Simulation summary

Formula & Space group & System & Functional & Remark & Result \\
\hline
rhombohedral Al2 O3 & R$\bar{3}$c, #167 & Cr$_\text{i}$ migration, corundum, +3 charge state, unpaired electrons: 3 & r²SCAN & 1 of the search's elastic bands or relaxations gave no result, which could hide a lower path & migration barrier E$_m$ in the [0 0 1] direction 3.34 eV; three-dimensional diffusion barrier (upper limit) 3.79 eV \\
monoclinic Ca1 H2 O7 P2 & C2/c, #15 & H vacancy defect & r2SCAN with HSE06 band edges & further charges may be stable & zero-phonon line energy E$_{ZPL}$ for capture of an electron by the defect with charge 0 5.87 eV; E$_{rel}$ (e⁻ capture at q = 0) 1.50 eV; average phonon energy for electron capture in charge state 0 98 meV; Huang–Rhys factor S (lower bound, electron capture, q = 0) 15.3; classical barrier height E$_b$ for radiationless electron capture at defect charge 0 3.18 eV; luminescence band maximum for radiative capture of an electron by the defect with charge 0 4.37 eV \\
monoclinic Cs$_3$SbS$_4$·H$_2$O(100) & P2$_1$/c, #14 & S-terminated, with Cs beneath, from the bulk band edges & HSE06 & - & ionisation energy 5.78 eV \\
zinc-blende CdS & F-43m & interstitial Cd & r2SCAN with HSE06 band edges & further charges may be stable & (2+/+) defect level above the top of the valence band 2.00 eV; (2+/+) defect level below the bottom of the conduction band 0.11 eV; (+/0) defect level above the top of the valence band 2.08 eV; (+/0) defect level below the bottom of the conduction band 0.03 eV \\
orthorhombic Br3 Cs1 Cu2 & Cmcm, #63 & neutral Br vacancy defect, 4c site (0, 0.63, 0.25), under Br-rich conditions & r2SCAN+rVV10 & - & defect formation enthalpy ΔH$_f$ 2.67 eV \\
Ba3Zr2TiO9 & P-3m1 & (10-10) surface, ending in half a plane of O over BaTiO, from the bulk band edges & r²SCAN & - & EA 3.06 eV \\
ErTeI & Pmmn & - & r2SCAN+rVV10 & - & formation energy -1.62 eV/atom \\
trigonal Mg3 O11 Ta6(10$\bar{1}$0) & P$\bar{3}$m1, #164 & terminated by half a plane of O, with MgO beneath, from the bulk band edges & HSE06 & - & EA 2.82 eV \\